According to PET-OMAD-S (machine-learned potential), SrMgAu2Zn2 [P-3m1] has a lowest Γ-point phonon frequency excluding acoustic modes (imaginary reported as negative) of 54.47 1/cm. According to PET-OMat-S (machine-learned potential), Nb2WRuO8 [Cmmm] has a lowest Γ-point phonon frequency excluding acoustic modes (imaginary reported as negative) of 122.2 1/cm. According to PBEsol, Cs2GeCl4Br2 [I4/mmm] has a lowest Γ-point phonon frequency excluding acoustic modes (imaginary reported as negative) of 42.28 1/cm, an average high-frequency dielectric constant of 3.268 and a direction-averaged n(0) of 1.808. At the MACE-MPA-0 (machine-learned potential) level, Sc2ZrIn [I4/mmm] shows a lowest Γ-point phonon frequency excluding acoustic modes (imaginary reported as negative) of 102.8 1/cm.